First-principles data

Compound & Case & Method & Remark & log10(R_W(110)/R_SiO$_2$) for uptake at 250 °C \\
\hline
clean W(110) compared with amorphous SiO$_2$ with an OH density of 4.1 nm⁻² & initial uptake of MoCl5 after the inhibitor pentanenitrile (100 Pa; a full layer wherever it stays), precursor at 10 Pa & transition-state theory on optB88-vdW//r2SCAN+rVV10 (no better than guessing on published processes) & r2SCAN+rVV10 missed its lab check on sticking probabilities; first steps on ideal surfaces, not a film's selectivity; one patch of a glass that a learned potential made; the slab has a lower form; this approach missed its lab check on selectivity; uptake on SiO2 may be too low; uptake on W(110) is rough & -0.6 \\